Simulation summary

Calculations on an intermediate of the gas-phase ligand exchange Sc(Me-amd)Cp2 + Si2H6 → ScHCp2 + CH3NC(CH3)N(CH3)SiH2SiH3 (singlet, with both the old and the new bonds; Me-amd: N,N'-dimethylacetamidinate) with ωB97M-V//ωB97X-D3(BJ) (remark: not checked against measurements) yield a H<sub>rel</sub> (298 K, separated reactants as zero) of 42.4 kJ mol⁻¹.
Calculations on an In atom (bonded to 5 O; 3.79 Å from the defect) at an O vacancy holding one H (charge -1; as H on metal; the missing O was bonded to 1 In and 2 Zn; nearest metals Zn at 1.7 Å, Zn at 1.9 Å, In at 2.1 Å, Zn at 3.3 Å and Zn at 3.5 Å) in non-crystalline In-Zn oxide of metal composition In:Zn = 1:1 with DFT (r2SCAN) (remark: not checked against measurements; a learned potential made the glass; it may ionize in a larger cell; metals trap two of the electrons, and in HSE06 such forms are almost never as stable as charge +1; without the cell's charged background, about 0.2 eV higher per unit of positive charge; with the core hole its sign may differ) yield an initial-state ΔBE(In 1s) vs. the In mean in the defect-free film of 0.19 eV and an initial-state ΔBE(In 1s) vs. the same atom without the defect of 0.04 eV.
With HSE06 on r2SCAN geometries, we obtain for an O atom (bonded to 4 Zn; 3.70 Å from the defect) at an O vacancy with one H 3.7 Å away (charge +1; as H on metal; the missing O was bonded to 3 In and 2 Zn; the metals nearest to the vacant site are Zn at 2.2 Å, In at 2.2 Å, In at 2.3 Å, In at 2.5 Å and Zn at 2.5 Å) in amorphous InGaZnO_x (In/Ga/Zn molar ratio 2/1/3) (remark: such values missed their lab check; a learned potential made the glass; the sign means little, as η is near 1) a ¹⁷O quadrupolar coupling constant C_Q of 1.89 MHz.
With hybrid DFT (HSE06), we obtain for interstitial O in HfZrO4 (Pc) (net spin 1 μB at charge -1 and 0 μB at charge -2) (remark: one charge is never the lowest (negative U); the host also self-traps holes; such barriers missed their lab check, and real ones can be far lower) a Marcus barrier height for hole trapping at the defect with charge -2 of 0.00 eV.
Calculations on the gas-phase dissociative ionization e⁻ + LaEt3 → LaEt2 + C2H5⁺ + 2 e⁻ with r2SCAN-D4//ωB97X-D3(BJ) (remark: not checked against measurements) yield a 0 K thermochemical threshold energy of 10.77 eV.
With r2SCAN ΔSCF on r2SCAN+rVV10 geometries, we obtain for a C atom (bonded to 2 H, C and Ru) of intact adsorbed RuCpEt(CO)2 on bare Cu(111) (coverage 1.14 per nm²) (remark: not checked against measurements) a core-level C 1s binding-energy shift (relative to C bonded to 2 H, C and Ru in gaseous RuCpEt(CO)2, after adding the adsorbate-free surface's work function) of -0.50 eV, an initial-state part of the C 1s shift (relative to C bonded to 2 H, C and Ru in gaseous RuCpEt(CO)2, after adding the adsorbate-free surface's work function) of 1.38 eV and a final-state (screening) part of the C 1s shift (relative to C bonded to 2 H, C and Ru in gaseous RuCpEt(CO)2, after adding the adsorbate-free surface's work function) of -1.88 eV.
With r2SCAN+rVV10//rev-vdW-DF2, we obtain for the dissociation of adsorbed CHOH into adsorbed COH and H on Ir(100) (remark: the same calculation in rev-vdW-DF2 missed its lab check) a reaction barrier measured from the adsorbed reactant of 0.50 eV.
Calculations on a freestanding 0.4 nm (111) film of nickel (Fm-3m) (2 atomic layers) with r2SCAN on rescaled PBEsol geometries (remark: this method missed its lab check on elements' work functions) yield a Φ of 5.01 eV.
With r2SCAN ΔSCF on HSE06 geometries, we obtain for an O atom (bonded to 1 H at 0.97 Å and 2 Si at 1.74 to 1.87 Å; bonded to the added H; 1.0 Å into the amorphous SiO2 from the interface) at interstitial H (charge +1; 1.2 Å into the amorphous SiO2 from the interface) in a stack of film of SiO<sub>2</sub> on (110) Si<sub>0.75</sub>Ge<sub>0.25</sub> fully strained to Si (remark: atoms' shifts narrowly missed their lab check; one small model of the interface) a change in the same atom's O 1s binding energy on introducing the defect of 3.30 eV.
Calculations on an In atom (bonded to 5 O; to 6 O without the defect; 3.08 Å from the defect) at interstitial H (charge +1; as a hydroxyl; nearest metals Zn at 2.3 Å, Zn at 2.4 Å, Zn at 2.6 Å, In at 2.8 Å and Zn at 3.0 Å) in amorphous In-Ga-Zn oxide (In:Ga:Zn = 5:1:3) with HSE06 on r2SCAN geometries (remark: such values missed their lab check, which had only other elements; a learned potential made the glass) yield a ¹¹⁵In nuclear quadrupole coupling constant (C_Q) of -244 MHz.
With DFT (r2SCAN), we obtain for a Zn atom (bonded to 4 O; 3.11 Å from the defect) at an O vacancy (charge +2; the missing O was bonded to 2 In and 2 Zn; nearest metals In at 2.0 Å, In at 2.2 Å, Zn at 2.6 Å, Zn at 2.9 Å and Zn at 3.1 Å) in amorphous InGaZnO_x (In/Ga/Zn molar ratio 3/1/1) (remark: such values missed their lab check; a learned potential made the glass; includes a lasting rearrangement of the glass) a ⁶⁷Zn C_Q of -10.2 MHz and an electric field gradient asymmetry parameter of 0.61.
With r2SCAN ΔSCF on r2SCAN+rVV10 geometries, we obtain for an O atom (in O2; bonded to O, and to As of the surface) of reacted O3 (split into O2 (on As and Ga) and O (on As and Ga)) on clean In<sub>0.5</sub>Ga<sub>0.5</sub>As(110) slab (coverage 0.69 per nm²) (remark: not checked against measurements; the alloy is an ordered stand-in; other products may be lower) an initial-state (IS) contribution to the O 1s core-electron binding energy (CEBE) shift from O bound to another O atom in gaseous O<sub>3</sub> of -1.40 eV.
Calculations on a near-interface Si dangling bond (3 × N back bonds) with NH<sub>2</sub> added, Si<sub>3</sub>N<sub>4</sub> on polar GaN faces (1.0 Å into the amorphous Si3N4 from interface 2, the N face, (000-1), of GaN against Si3N4) with TASK (remark: one site in one model; one charge is only metastable; the glass itself may hold the carrier; a lower structure may be missing; the carrier is trapped on other atoms nearby; the same calculation in HSE06 missed its lab check) yield a (+1/0) charge transition level above the VBM of GaN of 0.29 eV.
With rev-vdW-DF2, we obtain for a bilayer of GaSe-type GaInS2 (S-In-Ga-S from the bottom) on GaSe in AbbA BaaB stacking (sites lettered from the bottom, anions in capitals, strained to a common lattice) (remark: not checked against measurements; sensitive to the choice of valence shells) a vertical distance between the nearest atomic planes of adjacent layers of 3.137 Å.
With optB88-vdW on rev-vdW-DF2 geometries, we obtain for an ordered monolayer of the phosphonic acid C7H9O3P (R-PO(OH)2 → RPO3H* + ½ H2, R = benzyl) on unmodified TiN (100) surface (3.74 molecules per nm², 1 per cell) (remark: not checked against measurements) a ΔE<sub>rxn</sub> per molecule (vs uncoated surface + gas, negative if favourable) of -3.82 eV.
Calculations on niobium disilicide (P6<sub>2</sub>22) (C40 structure, in shear on (11-20) along [0001], other stresses relaxed) with DFT (r2SCAN) yield a Si–Si distance for the most elongated Si–Si neighbor pair under 17.5% shear strain of 2.700 Å.